Computed values

| crystal | system | theory | remark | result |
|---|---|---|---|---|
| fcc Au | - | TASK | not checked against measurements | product of bulk resistivity and electron mean free path, ρ₀λ, for constant mean free path 8.50 ×10⁻¹⁶ Ω m² |
| clean ruthenium (0001) versus OH-terminated amorphous HfO2 (6.7 OH/nm²) | initial uptake of HfCl4 after the inhibitor diethyl disulfide (100 Pa; a full layer wherever it stays), precursor at 10 Pa | transition-state theory on optB88-vdW//r2SCAN+rVV10 (no better than guessing on published processes) | r2SCAN+rVV10 missed its lab check on sticking probabilities; first steps on ideal surfaces, not a film's selectivity; one patch of a glass that a learned potential made; the limits are for a further step that takes 1 s or no time; this approach missed its lab check on selectivity; uptake on HfO2 may be too high; uptake on Ru(0001) is rough | minimum log10 ratio of the uptake rate on Ru(0001) to that on HfO2 at 250 °C -7.4; minimum log10 ratio of the uptake rate on Ru(0001) to that on HfO2 at 350 °C -8.9; maximum log10 ratio of uptake rates, Ru(0001) over HfO2, at 250 °C (upper bound) -5.7; maximum log10 ratio of uptake rates, Ru(0001) over HfO2, at 350 °C (upper bound) -5.5 |